r²SCAN gives BaCaSn2O6 in P4/mmm (remark: without LO-TO splitting) a highest-frequency Γ mode without LO–TO splitting of 808 1/cm.